First-principles data

tetragonal Hf₂O₉Pb₃Sn (space group P4/mmm), at 1.5 gigapascals
functional: HSE06@PBE
calculated band gap: 3.61 eV